Sn₃Ga₃Au₂CuZr₃ [No. 2] by LDA (remark: doubtful: it includes the strain energy of another functional's geometry) -> alloy formation enthalpy from the Pmmm parent compounds ZrAuGaSn and ZrCuGaSn 4.558 meV/atom